DFT results

formula & system & theory & remark & average Ge 2p binding-energy shift in the initial-state approximation, referenced to the mean of the interior Ge atoms [eV] & lowest initial-state shift ΔE$_B$ of the Ge 2p level relative to its mean in the interior of the germanium [eV] & maximum initial-state Ge 2p CLS with respect to the Ge-interior average [eV] \\
\hline
GeO$_2$/Ge(111) stack & model's 2 Ge atoms bonded to three Ge and one H in the Ge in a stack & PBEsol on HSE06 geometries & atoms' shifts narrowly missed their lab check; one small model of the interface & -0.25 & -0.30 & -0.20 \\